Simulation summary

gas-phase reaction BiMe2Ph → BiMe2 + Ph
functional: a collision-limit estimate on ωB97M(2)//PBE0-D3(BJ)
remark: not checked against measurements
upper-bound log10 k(p→∞) at 200 °C, with k in s⁻¹: -10.2
upper-bound log10 k(p→∞) at 300 °C, with k in s⁻¹: -5.1
upper-bound log10 k(p→∞) at 400 °C, with k in s⁻¹: -1.5

gas-phase reaction IrCp(CO)2 → Ir(CO)2 + Cp
functional: a collision-limit estimate on PBE0-D3(BJ)
remark: not checked against measurements; spin-orbit coupling is treated only roughly
upper-bound log10 k(p→∞) at 200 °C, with k in s⁻¹: -24.1
upper-bound log10 k(p→∞) at 300 °C, with k in s⁻¹: -16.6
upper-bound log10 k(p→∞) at 400 °C, with k in s⁻¹: -11.3

gas-phase reaction Fe(C2H4)(CO)4 → Fe(C2H4)(CO)3 + CO
functional: a collision-limit estimate on ωB97M(2)//PBE0-D3(BJ)
remark: not checked against measurements; far from the other functionals; a ground state's spin is unsure
upper-bound log10 k(p→∞) at 200 °C, with k in s⁻¹: -8.6
upper-bound log10 k(p→∞) at 300 °C, with k in s⁻¹: -3.7
upper-bound log10 k(p→∞) at 400 °C, with k in s⁻¹: -0.2

the gas-phase reaction MgCp(NHtBu) → MgCp + NHtBu
functional: a collision-limit estimate on ωB97M(2)//PBE0-D3(BJ)
remark: not checked against measurements
upper-bound log10 k(p→∞) at 200 °C, with k in s⁻¹: -16.4
upper-bound log10 k(p→∞) at 300 °C, with k in s⁻¹: -10.2
upper-bound log10 k(p→∞) at 400 °C, with k in s⁻¹: -5.9